Simulation summary

Within HSE06, the (001) surface plane of IrTi2O5 [C2/m] (9.7 Å film) is found to have a largest atomic spin magnetic moment of 0.627 μB.